compound, system, functional, remark, q_Bader(attacked Mg) [e], leaving O Bader charge [e], partial charge (Bader) on the attacking H of the molecule [e], Bader charge of the transferred hydrogen [e]
MgSiO3 in non-crystalline form, "reaction Mg-O + H2 → Mg-H + H-O of one molecule with one Mg-O bond, at one 2.01 Å bond picked for a low transition state, with the attacked Mg bonded to 4 O, and the leaving O to 1 Si and 3 Mg at angles of 88°, 91° and 122° to the bond, in the product", r2SCAN+rVV10, a learned potential made the glass; other bonds change too, 1.68, -1.52, -0.76, 0.64